Crystal, Space group, Case, Theory, Remark, Quadrupole coupling eQVzz/h of ⁹¹Zr [MHz]
monoclinic O2Zr, No. 14, "Zr-site Rh, charge 0, spin 1/2, about C1 symmetry, nucleus: Zr with 7 O at 2.07 to 2.27 Å, 3.61 Å from the atom with the most spin", r²SCAN on HSE06 geometries, not checked against measurements, -20.6